DFT results

At the HSE06 on r2SCAN geometries level, a Zn atom (neighbours O at 1.94, 1.98 and 2.05 Å; H at 1.73 Å; nearest metal Zn at 3.07 Å; 1.73 Å from the defect) at an O vacancy holding two H (charge +2; as one H on metal and a hydroxyl; the missing O was bonded to 4 In and 1 Zn; nearest metals Zn at 2.0 Å, In at 2.3 Å, In at 2.6 Å, In at 2.7 Å and In at 2.8 Å) in amorphous In-Zn-O with In:Zn = 5:1 (remark: such values missed their lab check; a learned potential made the glass) shows a zinc-67 quadrupolar coupling C_Q of 22.3 MHz and an EFG asymmetry parameter η of 0.29. At the RPBE//r2SCAN+rVV10 level, the etch step (*Ge)(*GeH)(*Si)Si(OH) + H2O(g) → (*Ge)(*Si)Si(OH)2 + *GeH2 (H2O breaking the Si-Ge dimer bond) on Si0.5Ge0.5(100), with OH on each dimer's Si and H on its Ge, on alternate sides of the row (at the Si that starts bonded to O at 1.66, Si at 2.36, Ge at 2.40 and Ge at 2.46 Å, whose 2.46 Å bond breaks, 1.22 nm² cell) (remark: r2SCAN+rVV10 missed its lab check on barriers; one random arrangement of the alloy) shows an activation energy E_a with respect to the adsorbed reactant state of 1.51 eV, a barrier height relative to the separated reactants of 1.26 eV and a reverse activation energy of 1.59 eV. According to transition-state theory on optB88-vdW//r2SCAN+rVV10, the reaction MoOF4 → MoOF3* + F* on a-WO3 with 4.1 OH/nm² (W native oxide model) (1.46 nm² surface unit cell, gas-phase pressure of 10 Pa) (remark: r2SCAN+rVV10 missed its lab check on sticking probabilities; one patch of a glass that a learned potential made; other bonds change too; the product can fall back, so it assumes a further step that takes 1 s; with estimated vibrations) has a log₁₀ of the net reaction rate per surface site (s⁻¹) at 150 °C, side reactions ignored of -4.5, a log₁₀ of the net reaction rate per surface site (s⁻¹) at 250 °C, side reactions ignored of -6.1, a log₁₀ of the net reaction rate per surface site (s⁻¹) at 350 °C, side reactions ignored of -7.2 and a log₁₀ of the net reaction rate per surface site (s⁻¹) at 450 °C, side reactions ignored of -8.0. At the r2SCAN level, scandium on a zinc site at a coherent twin boundary (CTB) on (111) in zinc selenide (ZnSe) (F-43m, #216) (rotation-type twin, total supercell charge +1) shows a Bader charge of Sc at the site nearest the fault plane of 1.78 e, a d_NN(Sc), site closest to fault plane of 2.564 Å, a Q_Bader(Sc), far from the fault of 1.78 e and a nearest-neighbor distance of Sc far from the fault of 2.563 Å. At the r2SCAN+rVV10 level, MoO2Cl2 adsorbed on a full inhibitor layer of butylphosphonic acid (bound by BuPO3H2 + OH* → PC4H10O3* + H2O; 4.7 per nm²), less one molecule per cell, on amorphous Ta2O5 surface bearing 4.7 OH groups per nm² (1.27 nm² surface unit cell) (remark: not checked against measurements; one patch of a glass that a learned potential made; the reference layer relaxed to a lower form; the slab has a lower form) shows an adsorption energy of the intact molecule, negative when bound of -1.22 eV. According to transition-state theory on optB88-vdW//r2SCAN+rVV10, the reaction N-H* + HfCp(NMe2)3 → N-Hf(C5H5)(NMe2)2* + HNMe2 (HfCp(NMe2)3 = (cyclopentadienyl)tris(dimethylamido)hafnium) at a full inhibitor layer of pivalic acid (bound by tBuCOOH + NH2* → C5H9O2* + NH3; 3.4 per nm²) on amorphous Si3N4 with 4.3 NH2 and 4.3 NH per nm² (1.16 nm² cell, gas at 10 Pa) (remark: not checked against measurements; from a constrained structure, not a true saddle; its edge-sharing tetrahedra may be unusually reactive; one patch of a glass that a learned potential made; the slab has a lower form; with estimated vibrations) has a log10(k/s⁻¹) from the adsorbed state at 250 °C of -90.1. At the ωB97M-V//ωB97X-D3(BJ) level, the gas-phase reaction RuCp2 + SiCl(OSiH3)3 → RuCpCl + Si(OSiH3)3(cyclo[CHCHCHCHCH]) (second reactant: a molecular model of a chloride; surface modeled: silica) (remark: not checked against measurements) shows an enthalpy of reaction at 298 K of 262.9 kJ/mol, a Gibbs free energy of reaction at 100 °C and 1 bar of 249.5 kJ/mol, a Gibbs free energy of reaction at 200 °C and 1 bar of 245.7 kJ/mol, a Gibbs free energy of reaction at 300 °C and 1 bar of 242.0 kJ/mol and a Gibbs free energy of reaction at 400 °C and 1 bar of 238.2 kJ/mol. At the PBEsol level, vacancy-compensated Be-doped Pca2₁ Hf0.5Zr0.5O2, Be on 3.12% of cation sites and vacancies on 1.56% of O sites ((111) film, biaxial strain ε = 0%, one quasi-random cation arrangement in a Zr16Hf15BeO63 cell) (remark: not checked against measurements) shows an average low-frequency dielectric constant at constant strain of 23.9, an ε_zz^S (static, z along the film normal) of 24.4, a mean optical dielectric constant of 5.23, a long-axis (a) static dielectric constant, strain-clamped of 20.7, a clamped static relative permittivity along b of 26.1 and an ε_cc(0) at fixed strain, c being the polar axis of 25.0. According to B3LYP-D4/C-PCM, the second intermediate in the aqueous cleavage of the Si-O bond of SiF2-O in the ring SiF2O(SiH2O)4 (a cluster model of SiO2) by HF2⁻ (3 further explicit waters, etchant at 1 mol/L, associative path; at this point: adduct) has a distance between the central Si and the leaving O of 1.812 Å. According to B3LYP-D4/C-PCM with 12 explicit outer waters, aqueous-phase [Pd(OH)5(H2O)]− (geometry: octahedral, multiplicity: 1) has an average Pd–OH bond length of 1.997 Å, an average Pd–OH₂ bond length of 2.090 Å, an average number of HBs donated to the outer solvating waters of 6 and a mean H-bond count with outer waters (solute as acceptor) of 9. According to rev-vdW-DF2, MoCl3* on the Mo/N-terminated β-Mo2N(001) surface (remark: some starts fell apart, so it may be short-lived) has a shortest adsorbate-surface Mo-Mo bond length of 2.31 Å, a nearest surface Mo distance from adsorbate Cl of 2.42 Å and a max. Mo-Cl bond length (adsorbate) of 2.92 Å. At the scalar-relativistic PBE0 level, a pair of neutral Y and Pt atoms in vacuum (lowest state found, referenced to the free atoms) (remark: not checked against measurements; lacks spin-orbit coupling, which matters here) shows an interaction energy at a separation of 1.8 Å of -0.348 eV and an interaction energy at a separation of 2 Å of -3.906 eV.